When the reaction Se-Se + CH3OH → Se-OCH3 + H-Se of one molecule with one Se-Se bond in amorphous GeSe2 (at one 2.38 Å bond picked for a low transition state, with the attacked Se bonded to 1 Ge and 1 Se, and the leaving Se to 1 Ge and 1 Se at an angle of 96° to the bond) is calculated with transition-state theory on r2SCAN+rVV10 (remark: not checked against measurements; a learned potential made the glass; may be several orders of magnitude too high; a higher saddle may lie on the way; counted from a lower form of the glass; no tunnelling or back reaction), the log10 of the reaction rate per bond in s⁻¹ at 25 °C, in equilibrium with the gas at 1 bar is -20.1.

When the reaction Mg-O + NH3 → Mg-NH2 + H-O of one molecule with one Mg-O bond in amorphous CaMgSi2O6 (at one 1.97 Å bond picked for a low product, with the attacked Mg bonded to 4 O, and the leaving O to 1 Si and 2 Mg at angles of 112° and 125° to the bond) is calculated with transition-state theory on r2SCAN+rVV10 (remark: not checked against measurements; a learned potential made the glass; other bonds change too; the search is unsure in glasses with a metal; the attacked bond doesn't fully break; no tunnelling or back reaction), the log10 of the reaction rate per bond in s⁻¹ at 400 °C, in equilibrium with the gas at 1 bar is -3.2 and the log10 of the reaction rate per bond in s⁻¹ at 900 °C, in equilibrium with the gas at 1 bar is 0.4.

When the reaction Si-O + CH3OH → Si-OCH3 + H-O of one molecule with one Si-O bond in SiCO glass without hydrogen (carbon content 9 at.%, represented by Si42C10O64) (for one 1.67 Å Si–O bond chosen for its low-energy transition state, attacked Si coordinated by 4 O, leaving O by 2 Si, Si–O–Si angle 133°) is calculated with transition-state theory on r2SCAN+rVV10 (remark: not checked against measurements; the glass is a bond-switching model; other bonds change too; may be several orders of magnitude too high; no tunnelling or back reaction), the log10 of the reaction rate per bond in s⁻¹ at 25 °C, in equilibrium with the gas at 1 bar is 5.6.